Computed values

compound	space group	system	functional	remark	result
aluminium nitride	-	substitutional Ta on the Al site (TaAl), net spin 2 μB at charge 0 and 3 μB at charge -1	HSE06	such values missed their lab check	Franck–Condon energy EFC in final charge state 0, from the ground-state geometry of initial charge state -1 1.12 eV; Huang–Rhys factor in charge state 0, starting from the geometry of charge state -1 31; effective phonon energy at charge 0, 0/-1 configuration coordinate 31 meV; Franck–Condon energy EFC in final charge state -1, from the ground-state geometry of initial charge state 0 0.78 eV; Huang–Rhys factor in charge state -1, starting from the geometry of charge state 0 23; effective phonon energy at charge -1, 0/-1 configuration coordinate 27 meV
elemental silicon	-	Si self-interstitial (Si_i), net spin 0 μB at charge 0 and 1 μB at charge -1	HSE06	such values missed their lab check	Franck–Condon energy EFC in final charge state 0, from the ground-state geometry of initial charge state -1 0.06 eV; Huang–Rhys factor in charge state 0, starting from the geometry of charge state -1 2.7; effective phonon energy at charge 0, 0/-1 configuration coordinate 22 meV; Franck–Condon energy EFC in final charge state -1, from the ground-state geometry of initial charge state 0 0.06 eV; Huang–Rhys factor in charge state -1, starting from the geometry of charge state 0 2.6; effective phonon energy at charge -1, 0/-1 configuration coordinate 22 meV
beta-trisilicon tetranitride	P63/m	substitutional C on the Si site next to substitutional Ti on the Si site (CSi–TiSi), net spin 1 μB at charge +1 and 0 μB at charge 0, in a metastable form at charge 0	HSE06	such values missed their lab check	Franck–Condon energy EFC in final charge state +1, from the ground-state geometry of initial charge state 0 0.87 eV; Huang–Rhys factor in charge state +1, starting from the geometry of charge state 0 13; effective phonon energy at charge +1, +1/0 configuration coordinate 57 meV; Franck–Condon energy EFC in final charge state 0, from the ground-state geometry of initial charge state +1 0.95 eV; Huang–Rhys factor in charge state 0, starting from the geometry of charge state +1 14; effective phonon energy at charge 0, +1/0 configuration coordinate 62 meV
β-gallium sesquioxide	C2/m	substitutional Al on the Ga site next to a vacant O site (AlGa–VO), on the O site with 3 Ga neighbours at a mean 1.91 Å and the Ga site with 6 O neighbours at a mean 2.00 Å, net spin 0 μB at charge +2 and 1 μB at charge +1, in a metastable form at charge +2	HSE06	one charge is never the lowest (negative U); the pair isn't bound at some charges; from an extrapolated curve; such values missed their lab check	Franck–Condon energy EFC in final charge state +1, from the ground-state geometry of initial charge state +2 2.41 eV
germanium	-	substitutional C impurity next to a substitutional P impurity (CGe–PGe), net spin 1 μB at charge 0 and 0 μB at charge -1	HISS	the pair isn't bound at some charges; such values missed their lab check	Franck–Condon energy EFC in final charge state 0, from the ground-state geometry of initial charge state -1 0.16 eV; Huang–Rhys factor in charge state 0, starting from the geometry of charge state -1 7.0; effective phonon energy at charge 0, 0/-1 configuration coordinate 24 meV; Franck–Condon energy EFC in final charge state -1, from the ground-state geometry of initial charge state 0 0.17 eV; Huang–Rhys factor in charge state -1, starting from the geometry of charge state 0 6.7; effective phonon energy at charge -1, 0/-1 configuration coordinate 25 meV
rutile SnO2	P42/mnm	Ga on Sn's site, net spin 2 μB at charge +1 and 1 μB at charge 0, in a metastable form at charge 0	DD-r2SCAN	from an extrapolated curve; such values missed their lab check	Franck–Condon energy EFC in final charge state +1, from the ground-state geometry of initial charge state 0 1.32 eV; Huang–Rhys factor in charge state +1, starting from the geometry of charge state 0 42
α-quartz silicon(IV) oxide	P3221	vacant O site next to an interstitial H atom (Va_O–H_i), net spin 0 μB at charge +1 and 1 μB at charge 0	HSE06	one charge is never the lowest (negative U); from an extrapolated curve; such values missed their lab check	Franck–Condon energy EFC in final charge state 0, from the ground-state geometry of initial charge state +1 3.46 eV
alpha-aluminum(III) oxide	R-3c	substitutional Zn on the Al site next to an interstitial H atom (Zn_Al–H_i), net spin 1 μB at charge +1 and 0 μB at charge 0	r²SCAN	from an extrapolated curve; such values missed their lab check	Franck–Condon energy EFC in final charge state +1, from the ground-state geometry of initial charge state 0 0.66 eV; Huang–Rhys factor in charge state +1, starting from the geometry of charge state 0 11
monoclinic HfO2	P21/c	Mg on Hf's site next to a vacancy of O, on the O site with 3 Hf neighbours at a mean 2.08 Å, net spin 1 μB at charge -1 and 0 μB at charge -2, in a metastable form at charge -2	r²SCAN	such values missed their lab check	Franck–Condon energy EFC in final charge state -1, from the ground-state geometry of initial charge state -2 0.96 eV; Huang–Rhys factor in charge state -1, starting from the geometry of charge state -2 28; effective phonon energy at charge -1, -1/-2 configuration coordinate 27 meV; Franck–Condon energy EFC in final charge state -2, from the ground-state geometry of initial charge state -1 0.82 eV; Huang–Rhys factor in charge state -2, starting from the geometry of charge state -1 24; effective phonon energy at charge -2, -1/-2 configuration coordinate 25 meV
3C-SiC	F-43m	B on Si's site, net spin 1 μB at charge 0 and 0 μB at charge -1	HISS	from an extrapolated curve; such values missed their lab check	Franck–Condon energy EFC in final charge state 0, from the ground-state geometry of initial charge state -1 1.06 eV; Huang–Rhys factor in charge state 0, starting from the geometry of charge state -1 20
wurtzite ZnO	P63mc	As on O's site, net spin 1 μB at charge +2 and 2 μB at charge +1, in a metastable form at charge +2	HSE06	one charge is never the lowest (negative U); a lower electronic state was found; such values missed their lab check	Franck–Condon energy EFC in final charge state +2, from the ground-state geometry of initial charge state +1 0.53 eV; Huang–Rhys factor in charge state +2, starting from the geometry of charge state +1 21; effective phonon energy at charge +2, +2/+1 configuration coordinate 18 meV; Franck–Condon energy EFC in final charge state +1, from the ground-state geometry of initial charge state +2 0.64 eV; Huang–Rhys factor in charge state +1, starting from the geometry of charge state +2 23; effective phonon energy at charge +1, +2/+1 configuration coordinate 22 meV
hafnium zirconate	Pc	interstitial N atom (N_i), net spin 1 μB at charge +4 and 0 μB at charge +3, in a metastable form at charge +4	DD-r2SCAN	one charge is never the lowest (negative U); from an extrapolated curve; such values missed their lab check	Franck–Condon energy EFC in final charge state +4, from the ground-state geometry of initial charge state +3 1.21 eV; Huang–Rhys factor in charge state +4, starting from the geometry of charge state +3 39
bixbyite diindium trioxide	Ia-3	substitutional Zn on the In site next to an interstitial H atom (Zn_In–H_i), on the In site with 6 O neighbours at a mean 2.19 Å, net spin 1 μB at charge +1 and 0 μB at charge 0, in a metastable form at charge 0	DD-r2SCAN	such values missed their lab check	Franck–Condon energy EFC in final charge state +1, from the ground-state geometry of initial charge state 0 0.88 eV; Huang–Rhys factor in charge state +1, starting from the geometry of charge state 0 28; effective phonon energy at charge +1, +1/0 configuration coordinate 26 meV; Franck–Condon energy EFC in final charge state 0, from the ground-state geometry of initial charge state +1 1.27 eV; Huang–Rhys factor in charge state 0, starting from the geometry of charge state +1 38; effective phonon energy at charge 0, +1/0 configuration coordinate 30 meV
rhombohedral perovskite lanthanum aluminium oxide	-	substitutional Co on the Al site (CoAl), net spin 3 μB at charge -1 and 2 μB at charge -2	HSE06	such values missed their lab check	Franck–Condon energy EFC in final charge state -1, from the ground-state geometry of initial charge state -2 0.97 eV; Huang–Rhys factor in charge state -1, starting from the geometry of charge state -2 24; effective phonon energy at charge -1, -1/-2 configuration coordinate 32 meV; Franck–Condon energy EFC in final charge state -2, from the ground-state geometry of initial charge state -1 0.92 eV; Huang–Rhys factor in charge state -2, starting from the geometry of charge state -1 23; effective phonon energy at charge -2, -1/-2 configuration coordinate 31 meV
tetragonal SrTiO3	I4/mcm	vanadium (V, which isn't a vacancy) on Ti's site, net spin 1 μB at charge 0 and 2 μB at charge -1	HISS	depends on the cell's size; may include a distortion of the host itself; such values missed their lab check	Franck–Condon energy EFC in final charge state 0, from the ground-state geometry of initial charge state -1 1.20 eV; Huang–Rhys factor in charge state 0, starting from the geometry of charge state -1 25; effective phonon energy at charge 0, 0/-1 configuration coordinate 41 meV; Franck–Condon energy EFC in final charge state -1, from the ground-state geometry of initial charge state 0 1.27 eV; Huang–Rhys factor in charge state -1, starting from the geometry of charge state 0 28; effective phonon energy at charge -1, 0/-1 configuration coordinate 40 meV
InGaZnO4	P2/m	Hf on In's site next to interstitial F, with its cations ordered, on the In site with 6 O neighbours at a mean 2.19 Å, net spin 0 μB at charge +2 and 1 μB at charge +1	r²SCAN	the same atoms are lower as another defect; a lower electronic state was found; one charge would lose its carrier to a band; such values missed their lab check	Franck–Condon energy EFC in final charge state +2, from the ground-state geometry of initial charge state +1 0.44 eV